tetragonal RuRhAl₂ (P4/mmm), Mn atom occupying a Ru lattice site (Mn_Ru), 25% Mn doping
functional: r2SCAN+rVV10
near-Fermi-level density of states (DOS, window half-width ≈ 0.4 eV): 0.248 states/eV per atom
spin polarization P close to the Fermi level: -18.39 %
net magnetic moment of the simulation cell (spin only): 3.303 Bohr magnetons
highest spin magnetic moment among all atomic sites: 3.208 Bohr magnetons

monoclinic Ti₃Pt₂Pd₃Si₈ (Pm), neutral Si-site vacancy (V_Si) (next to 3 Pd, 2 Pt, 5 Si and 3 Ti), cell size N_atoms = 32
functional: PBEsol
near-Fermi-level density of states (DOS, window half-width ≈ 0.4 eV): 0.504 states/eV per atom

Ta6C2N (P312)
functional: PBE
near-Fermi-level density of states (DOS, window half-width ≈ 0.4 eV): 0.341 states/eV per atom

face-centered cubic Hf, neutral H at an interstitial site (Hᵢ), cell size N_atoms = 27
functional: LDA
near-Fermi-level density of states (DOS, window half-width ≈ 0.4 eV): 1.354 states/eV per atom

monoclinic PdNi₇Ge₄Si₄ (Pm), neutral Ge-site vacancy (V_Ge) (next to 6 Ni and 2 Si), cell size N_atoms = 32
functional: PBEsol
near-Fermi-level density of states (DOS, window half-width ≈ 0.4 eV): 0.314 states/eV per atom

tetragonal CaPd₂Si₂ (I4/mmm), As atom occupying a Si lattice site (As_Si), 1 out of 10
functional: PBEsol
near-Fermi-level density of states (DOS, window half-width ≈ 0.4 eV): 0.499 states/eV per atom

tetragonal IrPdGe (P4/nmm)
functional: optB88-vdW
near-Fermi-level density of states (DOS, window half-width ≈ 0.4 eV): 0.686 states/eV per atom

moncheite (PtTe₂), Bi atom occupying a Te lattice site (Bi_Te), 1 out of 18
functional: PBE+D3(BJ)
near-Fermi-level density of states (DOS, window half-width ≈ 0.4 eV): 0.352 states/eV per atom

In2GaSb3 (P3m1), neutral In-on-Ga antisite, 24-atom cell
functional: LDA
remark: doubtful
near-Fermi-level density of states (DOS, window half-width ≈ 0.4 eV): 0.046 states/eV per atom

monoclinic PdNiSi (Cm), Cu atom occupying a Si lattice site (Cu_Si) (next to 4 Ni and 5 Pd), 1 out of 9
functional: r2SCAN
near-Fermi-level density of states (DOS, window half-width ≈ 0.4 eV): 0.449 states/eV per atom

triclinic Zr₃WMo₂N₆ (P1)
functional: PBEsol
near-Fermi-level density of states (DOS, window half-width ≈ 0.4 eV): 0.264 states/eV per atom

trigonal Sn₆C₅Ge (P3m1), N atom occupying a C lattice site (N_C) (site 2 of 5), 6.67% N doping
functional: rev-vdW-DF2
remark: doubtful: the average over energy may be far from the value at the Fermi level itself, and can even change the other way
near-Fermi-level density of states (DOS, window half-width ≈ 0.4 eV): 0.222 states/eV per atom